Calculated properties

DFT (r2SCAN) predicts that Pr3Si2O7Cl3 [P21] has an electron density-of-states effective mass of 3.1 m_0, an effective density of states in the conduction band at 300 K of 1.4e+20 cm⁻³, an energy separation between the two lowest conduction bands of 0.00 eV, a mh of 8.0 m_0, a density-of-states mass md* for holes of 8.7 m_0 and an effective valence band density of states (300 K) of 6.4e+20 cm⁻³.
DFT (r2SCAN) predicts that La₂Ir₄AuSn₃ [P4̄m2] has a N_5d(EF) of La in states/(eV·La atom) of 0.53, a N_4f(EF) of La in states/(eV·La atom) of 0.099, a N_5d(EF) of Ir in states/(eV·Ir atom) of 0.49, a N_5d(EF) of Au in states/(eV·Au atom) of 0.15, a N_5s(EF) of Sn in states/(eV·Sn atom) of 0.076 and a N_5p(EF) of Sn in states/(eV·Sn atom) of 0.34.
r2SCAN+rVV10 gives TlPaOBr₄ [C2/m] a mh* (3° from c*) of 1.2 m_0, a m* of holes at 3° from the a-axis of 3.0 m_0 and a b-axis hole effective mass of 3.3 m_0.
DFT (r2SCAN) predicts that chalcomenite (CuSeO₃·2H₂O) has an energy offset ΔE to the next same-spin valence band of 0.00 eV.
DFT (r2SCAN) predicts that Ti5MoIr6 [Immm] has an elastic tensor component C11 of 381 GPa, an elastic tensor component C12 of 182 GPa, an elastic tensor component C13 of 201 GPa, an elastic tensor component C22 of 415 GPa, an elastic tensor component C23 of 191 GPa and an elastic tensor component C33 of 375 GPa.
r2SCAN+rVV10 predicts that AgMgSn₂Te₄ [P2/m] has a formation energy of -0.4 eV atom⁻¹.
r2SCAN+U predicts that Cs2TlVOF5 [I4mm] has a V-site μ_spin magnitude (incl. SOC) of 0.75 μB and a total spin moment M_spin with spin–orbit coupling (SOC) of 1.00 μB per formula unit.
DFT (r2SCAN) gives Y₃Ru₂Si₄ [C2/m] a real part of the relative permittivity at 633 nm of 2.8 and an imaginary part of the dielectric constant at a wavelength of 633 nm of 14.